Simulation summary

one H atom on free-standing graphene with a single C vacancy whose 3 rim atoms are replaced by N by r2SCAN+rVV10 (remark: r2SCAN+rVV10 missed the one such barrier measured; the atom falls into the opening, which then holds it; leaving the opening costs more) → energy barrier for passing through the sheet from the landing site 0.00 eV
one Sc atom on free-standing monolayer 1H-MoSe2 with two neighbouring empty Se columns by rev-vdW-DF2 on r2SCAN+rVV10 geometries (remark: not checked against measurements; a trap on the path costs more to leave; assumes that the spin changes freely; leaving the opening costs more) → energy barrier for passing through the monolayer from the landing site 0.73 eV
one Cd atom on a free-standing octahedral (1T) PtS2 monolayer missing one S atom from its upper face by rev-vdW-DF2 on r2SCAN+rVV10 geometries (remark: not checked against measurements; assumes that the spin changes freely) → crossing barrier from the upper face to the lower face, with the landed adatom as initial state 1.93 eV, through-sheet diffusion barrier from below, starting at the landing site 1.54 eV
Pb adatom on freestanding 1H-MoS2 (monolayer) with one Mo atom substituted by Re by rev-vdW-DF2 on r2SCAN+rVV10 geometries (remark: not checked against measurements; assumes that the spin changes freely) → energy barrier for passing through the monolayer from the landing site 6.27 eV